DFT results

| Compound | Functional | Result |
|---|---|---|
| S replacing Si in atomic layer 2 of the interface between amorphous Ti0.50(Si,Ge)0.50 and Si0.5Ge0.5 (site 2, coordinated to 2 Ge and 2 Si, wide sample 1) | PET-MAD (a learned potential, unrelaxed) | segregation energy from the bulk -0.997 eV |
| the insertion of CFCl into H3Si-SiH3 | OrbMol (a learned potential, on PBE0 structures) | insertion barrier 30.48 kJ/mol; reaction energy -257.61 kJ/mol; singlet-triplet gap of the attacker 155.44 kJ/mol |
| atomic oxygen on the Tc monolayer supported on Ir/Re(0001) at a strain of +2% | PET-MAD (a learned potential) | O adsorption energy at 1/4 ML -4.73 eV; O adsorption energy from 1/4 to 1/2 ML -4.52 eV; O adsorption energy from 1/2 to 1 ML -4.04 eV; upright O vibration at 1/4 ML 492 cm⁻¹ |
| O2 on O-precovered 1 ML Re/V(110) (3/4 ML O, -3.6% strain) | PET-MAD (a learned potential) | O2 dissociation barrier 0.00 eV; O2 dissociative adsorption energy -5.71 eV |
| Se for Ge in plane 3 (site 5, with 2 Ge and 2 Si as neighbours) at a contact of amorphous Ti0.50(Si,Ge)0.50 on Si0.5Ge0.5, wide sample 7 | r2SCAN meta-GGA | volume added by the dopant -2.37 Å³; energy left once the dopant is taken out 0.00046 eV; volume change left once the dopant is taken out, in size 0.26 Å³ |
| S_Si in the film at the a-Ti0.50Si0.50/Si interface (wide sample 4, site 1, coordination: 2 Ti, 4 Si) | PET-MAD (a learned potential, unrelaxed) | segregation energy from the bulk -1.57 eV |
| chemisorbed oxygen on Pd/Ir(111) capped with one monolayer of Ir (-3% strain) | PET-MAD (a learned potential) | O adsorption energy at 1/4 ML -3.37 eV; O adsorption energy from 1/4 to 1/2 ML -2.50 eV; O adsorption energy from 1/2 to 1 ML -0.603 eV; upright O vibration at 1/4 ML 577 cm⁻¹ |
| a (11-24) grain boundary in Ru with S in hole 1 and its roomy atom taken out and S for its tight atom | PET-MAD (a learned potential) | segregation energy per defect -1.83 eV; boundary energy 0.0890 J/m²; excess volume 0.846 Å |
| P-for-Si substitution at plane 4, site 2 (4-fold coordinated by Si) in a-Co0.50Si0.50-on-Si contact sample 1 | PET-MAD (a learned potential, unrelaxed) | segregation energy from the bulk -0.0784 eV |
| a Σ17(410) grain boundary in Cu with S for its roomy atom | LDA (CP2K, unrelaxed, basis: double-ζ polarised) | specific resistance 0.5447 fΩ m² |
| Σ3(111) Cu grain boundary doped with O at interstitial position 1, with one vacancy on the large-volume Cu site and one on the small-volume Cu site (3-fold cell) | PET-MAD (a learned potential) | segregation energy per defect -0.518 eV; boundary energy 0.813 J/m²; excess volume 1.85 Å |
| (10-11) grain boundary in Ru with a vacancy at the loose site in a 3-fold supercell | PET-MAD (a learned potential) | segregation energy per defect 0.0975 eV; boundary energy 1.35 J/m²; excess volume 0.377 Å |
| In-for-Si substitution at plane 4, site 1 (4-fold coordinated by Si) in a-Pt0.50Si0.50-on-Si contact sample 1 | a tunnelling model on r2SCAN (VASP, relaxed, k points: 6, spin orbit: False) | log10 of the contact resistivity in Ω cm² -9.11 |
| a Σ13(510) grain boundary in W with S for its roomy atom | r2SCAN (our DFT code, on a learned potential's structure) | specific resistance 1.420 fΩ m² |
| Co Σ27(115) GB with two H interstitials (sites 1 and 2) and Si substituting for Co at the compressed site | PET-OMATPES (a learned potential) | segregation energy per defect -0.21 eV; boundary energy 0.581 J/m²; excess volume 0.923 Å |
| Se_Si at the a-Ti0.50Si0.50/Si contact (sample 10, plane 1, site 2, neighbours: 2 Ti, 2 Si) | r2SCAN (VASP, relaxed) | segregation energy from the bulk -2.13 eV; shift of the electron barrier -0.189 eV; volume added by the dopant 0.0353 Å³ |